{"compound": "BiAlS3", "space_group": "P2_1/m, monoclinic", "method": "r2SCAN+rVV10", "formation energy [eV atom⁻¹]": -0.8}
{"compound": "Ti3Bi", "space_group": "I4/mmm, tetragonal", "method": "PBEsol", "formation energy [eV atom⁻¹]": -0.1}
{"compound": "MnInO4F2", "space_group": "Cmme", "method": "r2SCAN+rVV10", "formation energy [eV atom⁻¹]": -1.7}
{"compound": "Li2Y14SnSi15", "space_group": "Pmm2", "method": "r2SCAN", "formation energy [eV atom⁻¹]": -0.8}
{"compound": "hafnium dioxide", "space_group": "Pnma, orthorhombic", "lab value": "HfO2 (phase not stated): formation enthalpy = -271.1 kcal/mol (298 K)", "method": "r2SCAN", "formation energy [eV atom⁻¹]": -3.7}
{"compound": "MnBe2P2", "space_group": "P-4m2", "method": "r2SCAN", "formation energy [eV atom⁻¹]": -0.4}
{"compound": "lead(IV) sulfide", "space_group": "I4/mcm, tetragonal", "method": "HSE06", "formation energy [eV atom⁻¹]": -0.3}
{"compound": "Sc2PdSn", "space_group": "Fm-3m, cubic", "method": "PBEsol", "formation energy [eV atom⁻¹]": -0.8}
{"compound": "CoSi4", "space_group": "I41/amd", "method": "r2SCAN", "formation energy [eV atom⁻¹]": -0.1}
{"compound": "Mg11BeSnSi11As24", "space_group": "P1, triclinic", "method": "r2SCANh", "formation energy [eV atom⁻¹]": -0.4}
{"compound": "Ta6W5Hg2", "space_group": "I4/mmm, tetragonal", "method": "r2SCAN", "formation energy [eV atom⁻¹]": 0.0}
{"compound": "Ba2LuBO2N2", "space_group": "C2/m, monoclinic", "method": "HSEsol", "formation energy [eV atom⁻¹]": -2.2}